Simulation summary

DFT (r2SCAN) gives Ga$_3$Zn$_3$O$_8$ (No. 166) a D$_{calc}$ of 6.09 g/cm^3, an energy relative to competing phases of 62 meV/atom, a cohesive energy of 4.35 eV per atom and a density of states at the Fermi level of 0.17 per eV per atom.
r²SCAN+U+rVV10 gives the (201) surface of CaCu4O5 (Pmmn) a surface energy γ of 1.0 J m⁻².
an optimally tuned hybrid (PBE-based) predicts that MoPoO$_5$ (No. 14) has a tuned percentage of short-range HF exchange of 19.7 % and a spread of the Wannier function used for tuning of 1.07 Å².
DFT (r2SCAN) predicts that TaTi$_3$N$_4$ (No. 221) has a surface energy of the most stable facet and termination in the N-rich limit of 1.47 J m⁻² and a work function of the most stable termination of the lowest-energy surface in the N-rich limit of 2.78 eV.
r²SCAN+U+rVV10 predicts that TiCu$_3$O$_4$ (No. 10) has a net spin moment of 0.0 Bohr magnetons per atom.
hybrid DFT (HSE06) predicts that AsS$_3$ (No. 199) has a calculated direct gap E$_g$^dir of 3.15 eV.
r²SCAN+U gives Ni4V9O27 (P-1) a calculated band gap of 0.4 eV.
hybrid DFT (HSE06) predicts that BaCeO$_5$ (No. 47) has a calculated direct gap E$_g$^dir of 2.42 eV and a calculated E$_g$^SOC of 2.30 eV.
r²SCAN+U gives Ta$_2$Mn$_2$Cu$_3$O$_{12}$ (No. 201) a calculated band gap of 1.6 eV.
DFT (r2SCAN) gives the (118) surface of Ti3AlGeSi4 (I41/amd) a surface energy γ of 1.7 J m⁻².
the study of a defect (r²SCAN, against HSE06's band edges, with one trapped carrier's self-interaction removed) gives a H$_\text{i}$ center in Bi$_4$Sr$_9$Ba$_3$I$_4$Br$_8$ (No. 123) a ΔH$_f$ of the defect at E$_F$ = E$_{VBM}$ + E$_g$/2 in its most favorable growth limit of 1.01 eV.
DFT (r2SCAN) gives the (031) surface of Tm3Ru (Pnma) a surface energy γ of 1.2 J m⁻².